- Si4O5(BO3)2 (space group P1): r²SCAN+rVV10 density 2.42 g/cm³, energy above competing phases 43 meV/atom, cohesive energy 6.59 eV/atom
- BPH (space group P3m1): r2SCAN density 2.11 g/cm³, energy above competing phases 23 meV/atom, cohesive energy 4.28 eV/atom
- η-Ta2N3: r2SCAN density 13.49 g/cm³, energy above competing phases 55 meV/atom, cohesive energy 7.29 eV/atom, states at Fermi level 0.26 per eV per atom
- Ta28O33 (space group Amm2, no. 38): r2SCAN density 12.39 g/cm³, energy above competing phases 83 meV/atom, cohesive energy 7.47 eV/atom, states at Fermi level 0.22 per eV per atom
- Hf3N4 (space group P2/c, no. 13): r2SCAN density 10.65 g/cm³, energy above competing phases 84 meV/atom, cohesive energy 7.25 eV/atom; vs expt.: Hf3N4 (cubic (c-Hf3N4), I-43d): density 13.06 g/cm³
- Pt8Ge5As3Se8 (space group P1, no. 1): r2SCAN density 10.19 g/cm³, energy above competing phases 38 meV/atom
- Ti2PtSr3O9 (space group P-3c1, no. 165): r2SCAN density 6.42 g/cm³, energy above competing phases -3 meV/atom, cohesive energy 5.94 eV/atom
- ordered CaTe0.5Se0.5 (space group R-3m, no. 166): r²SCAN+rVV10 density 4.14 g/cm³, energy above competing phases 21 meV/atom, cohesive energy 4.52 eV/atom
- Ni5Li2O6 (space group R-3m, no. 166): r²SCAN+U+rVV10 density 5.87 g/cm³, energy above competing phases 28 meV/atom
- Sc2CoIrSi2 (space group Pmc21): r2SCAN density 7.20 g/cm³, energy above competing phases 10 meV/atom, cohesive energy 5.87 eV/atom, states at Fermi level 0.29 per eV per atom
- Pt5La2B2 (space group P4/mmm, no. 123): LDA density 14.04 g/cm³, energy above competing phases 267 meV/atom, states at Fermi level 0.40 per eV per atom
- ZnLa2GeO2 (space group P63/mmc, no. 194): r2SCAN density 6.39 g/cm³, energy above competing phases -22 meV/atom, cohesive energy 5.51 eV/atom
- BaO2 (space group Pnma, no. 62): r²SCAN+rVV10 density 5.74 g/cm³, cohesive energy 4.79 eV/atom; vs expt.: BaO2 (tetragonal, I4/mmm): density 5.43 g/cm³
- Ga36AsN35 (space group Pm): r2SCAN density 6.10 g/cm³, energy above competing phases 41 meV/atom, cohesive energy 4.39 eV/atom, states at Fermi level 0.01 per eV per atom
- Sc5Ti2B8C2H2 (space group R-3m, no. 166): r2SCAN density 3.80 g/cm³, energy above competing phases 72 meV/atom, cohesive energy 6.03 eV/atom, states at Fermi level 0.20 per eV per atom
- enargite Cu3AsS4: r2SCAN density 4.52 g/cm³, energy above competing phases 24 meV/atom, cohesive energy 3.57 eV/atom; vs expt.: density 4.37 g/cm³ (enargite)
- CuCsTeS7 (space group C2, no. 5): r²SCAN+rVV10 density 3.24 g/cm³, cohesive energy 3.13 eV/atom
- Rh3Fe (space group Pm-3m, no. 221): r2SCAN density 11.24 g/cm³, energy above competing phases 17 meV/atom, states at Fermi level 0.87 per eV per atom
- Pd8Rh9Mn4Mg12Sr2 (space group P-3m1, no. 164): r²SCAN+rVV10 density 7.00 g/cm³, energy above competing phases 36 meV/atom, cohesive energy 4.17 eV/atom, states at Fermi level 0.27 per eV per atom
- Ti7AcRb32O31F (space group P1, no. 1): r²SCANh density 4.02 g/cm³, energy above competing phases 18 meV/atom
- FeCo2Si3 (space group P212121): r2SCAN density 6.64 g/cm³, energy above competing phases 8 meV/atom, cohesive energy 5.10 eV/atom, states at Fermi level 0.21 per eV per atom
- Al3BN4 (space group Cm): r2SCAN density 3.30 g/cm³, energy above competing phases 259 meV/atom, cohesive energy 5.82 eV/atom
- RhAlBiYO6 (space group P-1, no. 2): r2SCAN density 7.76 g/cm³, energy above competing phases 54 meV/atom, cohesive energy 5.57 eV/atom
- W3TeF16 (space group P1), no spin: r²SCAN+rVV10 density 5.15 g/cm³, cohesive energy 4.74 eV/atom
- AgAc2PO2 (space group R3m, no. 160): r2SCAN density 8.24 g/cm³, energy above competing phases 58 meV/atom, cohesive energy 5.55 eV/atom, states at Fermi level 0.01 per eV per atom
- Al8CO4N4 (space group P3, no. 143): r2SCAN density 3.04 g/cm³, energy above competing phases 7 meV/atom, cohesive energy 6.03 eV/atom
- ZnPdLi2 (space group F-43m, no. 216): r2SCAN density 5.58 g/cm³, energy above competing phases -34 meV/atom, cohesive energy 2.60 eV/atom, states at Fermi level 0.30 per eV per atom
- HoLiGe2Te4 (space group Pbam, no. 55): r²SCAN+rVV10 density 6.13 g/cm³, energy above competing phases 25 meV/atom
- K2Sr2Mg5TiSnSb6TeO30 (space group P3): r2SCAN density 4.97 g/cm³, energy above competing phases 27 meV/atom, cohesive energy 4.77 eV/atom
- Ga8Al7Ge2SiAs14 (space group Fmm2): r2SCAN density 4.49 g/cm³, energy above competing phases 33 meV/atom, cohesive energy 3.58 eV/atom, states at Fermi level 0.17 per eV per atom
- NbMo2O8 (space group P21/m): r²SCAN+rVV10 density 4.84 g/cm³, energy above competing phases 24 meV/atom, cohesive energy 6.13 eV/atom, states at Fermi level 0.12 per eV per atom
- TaHf (space group Cmmm, no. 65): r2SCAN density 15.07 g/cm³, energy above competing phases 189 meV/atom, cohesive energy 6.98 eV/atom, states at Fermi level 1.62 per eV per atom